{"formula": "tetragonal Zr2TiO6", "sg": "P42/mnm, no. 136", "xc": "SevenNet-l3i5+D3(BJ) (machine-learned potential)", "volume per atom [Å^3/atom]": 12.2}
{"formula": "tetragonal Ca3Ir4Sn4", "sg": "I-42m, no. 121", "case": "Sb_{Sn} defect, 1 out of 12", "xc": "rev-vdW-DF2", "density of states N(E) averaged over approximately EF ± 0.4 eV [states/eV per atom]": 0.442}
{"formula": "monoclinic Rb5H3Cl2", "sg": "C2/m, no. 12", "case": "(100) facet, 18.7 Å thick layer", "xc": "r2SCAN+D3(BJ)-ATM+SOC", "remark": "doubtful: it includes the strain energy of another functional's geometry", "surface formation energy [J/m²]": 0.31}
{"formula": "manganese disulfide", "case": "V_{Mn}[0] defect in a sheet, 36-atom host supercell", "xc": "r2SCAN", "total spin moment ms of the cell [μ_B]": 29.08, "largest single-site spin moment (m_max) [μ_B]": 3.150}
{"formula": "tetragonal La5AgS8", "sg": "I-4, no. 82", "case": "V_{S}[0] defect (site 1 of 2), 28-atom host supercell", "xc": "BLYP", "calculated largest spacing between adjacent energy levels near the Fermi level [eV]": 0.875, "calculated occupied-unoccupied gap [eV]": 0.875}
{"formula": "trigonal ordered Zr0.5Ti1.5C", "sg": "P-3m1, no. 164", "case": "P_{C} defect (next to 6 Ti), 1 out of 12", "xc": "MS-PBEl", "density of states N(E) averaged over approximately EF ± 0.4 eV [states/eV per atom]": 0.737}
{"formula": "CdCl2", "case": "sheet", "xc": "HSE06", "IP [eV]": 8.90}
{"formula": "tetragonal YSc7N8", "sg": "P4/mmm, no. 123", "case": "C_{N} defect (site 3 of 5), dopant: C, 12.5%", "xc": "PBE0", "calculated occupied-unoccupied gap [eV]": 0.000}